Sr2CN2F2 (P-3m1), -1% uniaxial strain along [1-100]; HISS (remark: without LO-TO splitting); highest zone-center phonon: 2205 cm⁻¹
BiMgKCl₆ (P312); PBEsol; static dielectric constant: 7.7
LaO₂ (C2/m); r2SCAN; bulk modulus: 130 GPa
LuBrI₂ (P2₁/m); HSE06+D3(BJ); formation energy: -1.96 eV per atom
K₄SiGeP₄ (I222); r2SCAN (remark: without LO-TO splitting); highest zone-center phonon: 447 cm⁻¹
chalcopyrite CuBSe2 (I-42d); HSE06; formation energy: -0.25 eV per atom
BiSrCsBr₆ (P312), +1.6% biaxial strain in the (11-20) plane; HISS; calculated band gap: 4.82 eV
Sb₂O₂S (P2₁/m); r2SCAN+D4; hole mass (harmonic mean over directions): 0.811 m_e
Te₂Se (P6₃mc), +3% uniaxial strain along [1-100]; r2SCAN+D3(BJ); volume: 30.7 Å³ per atom
AuNaF₂ (P2₁/m); HISS (remark: doubtful: it relaxed to a cell whose proportions differ from the given one's by over 8%); calculated band gap: 0.87 eV
ordered Hf₀.₅Zr₀.₅S₂ (P2/m), -0.8% biaxial strain in the (001) plane; PBEsol on HSE06 bands + SOC; electron mobility at 300 K (mean over directions): 30.46 cm²/(V s); electron mobility at 300 K (in the strained plane, on average): 29.78 cm²/(V s); electron mobility at 300 K (normal to the strained plane): 31.81 cm²/(V s)
GaSbO₃ (R3m); MACE-MPA-0 (machine-learned potential) (remark: doubtful: the cell is unstable against strain in DFT); elastic constant C11: 185.5 GPa; elastic constant C12: 93.37 GPa; elastic constant C13: 11.10 GPa; elastic constant C33: 131.0 GPa; elastic constant C44: 2.22 GPa
NiCoPdPt (Imma); PBEsol+SOC; magnetic moment: 0.86 μB per atom
ordered MgSe₀.₅Te₀.₅ (P4/mmm); LDA (remark: doubtful); hole mass (harmonic mean over directions): 0.316 m_e
PbGeSi₄ (P3m1); LDA; density of states within about 0.4 eV of the Fermi level: 0.158 states/eV per atom
AlCa₂Si (Amm2); PBEsol (remark: without LO-TO splitting); highest zone-center phonon: 349 cm⁻¹
YPd5Si (P4/mmm); PET-OMAD-S (machine-learned potential); elastic constant C44: 54.51 GPa; Poisson's ratio (Hill average): 0.325; longitudinal speed of sound in a polycrystal: 4.900 km/s; transverse speed of sound in a polycrystal: 2.498 km/s; elastic Debye temperature: 330.9 K
laitakarite (Bi₄Se₃), -3% uniaxial strain along [1-100]; SCAN+rVV10; energy relative to the unstrained cell: 3.705 meV/atom; uniaxial stress, positive in tension: -1.205 GPa
Y₂EuO₄I (P4/mmm); PBEsol; density: 6.066 g/cm³; mean distance to the nearest neighbour: 2.371 Å; lattice constant a: 3.938 Å; lattice constant c: 9.193 Å; mean distance from the Y site to its 4 nearest neighbours: 2.155 Å
BaSi₄O₉ (C2); r2SCAN; formation energy: -3.05 eV per atom
Hf₄Si₂CN (P-3m1); PBEsol; density of states within about 0.2 eV of the Fermi level: 0.330 states/eV per atom; shear modulus (Hill average): 112.6 GPa; Young's modulus (Hill average): 280.1 GPa; elastic constant C11: 297.9 GPa; elastic constant C12: 99.18 GPa; elastic constant C13: 131.8 GPa
BaFeRhP2 (I-4m2), +1% uniaxial strain along [001], other dimensions held; HSE06; lowest optical phonon at the zone centre (negative if imaginary): 83.78 cm⁻¹
Ga₆N₂P₃As (P3m1), +3% biaxial strain in the (0001) plane; HISS; calculated band gap: 0.00 eV
zinc-blende AlP (F-43m), +3% shear strain between [110] and [001]; PBEsol; static dielectric constant: 10.6; vs observed: unstrained AlP (F-43m): static permittivity 9.8 (300 K)